DFT results

Within GGA-PBEsol, Cd1 Mg2 Te6 Zn3 (P3m1) (+1.6% biaxial strain parallel to (0001)) (remark: doubtful) is found to have a ⟨ε∞⟩ of 7.829 and a n∞ (orientational average) of 2.798.

Within r2SCAN+D3(BJ)-ATM, Au1 Bi1 O6 Sr2 (C2/m) (ε_biax = +1.6% in the (010) plane, all other strains zero) is found to have a ⟨ε∞⟩ of 4.983 and a n∞ (orientational average) of 2.232.

Cs1 I6 Sr1 Tl1 (P312) was studied in GGA-PBEsol (remark: doubtful), where its ⟨ε∞⟩ equals 3.968 and its n∞ (orientational average) equals 1.992.

KCa2InCl6 (R3) (on the lattice of KCa2InBr6) was studied in r²SCAN, where its ⟨ε∞⟩ equals 2.588, its n∞ (orientational average) equals 1.609 and its birefringence Δn (ne − no) equals -0.005.

K6 O2 S1 (P3̄1m) was studied in r²SCAN (remark: doubtful), where its ⟨ε∞⟩ equals 3.021 and its n∞ (orientational average) equals 1.738.

Bi1 Br5 Cs2 I1 In1 (P1) was studied in GGA-PBEsol (remark: doubtful), where its ⟨ε∞⟩ equals 6.569 and its n∞ (orientational average) equals 2.563.

Within AK13, SrGaH5 (P21) (on the lattice of BaGaH5) is found to have a ⟨ε∞⟩ of 2.886 and a n∞ (orientational average) of 1.699.

Within BLYP, Ba1 N2 Zr1 (P4/nmm) (remark: doubtful) is found to have a ⟨ε∞⟩ of 7.223 and a n∞ (orientational average) of 2.688.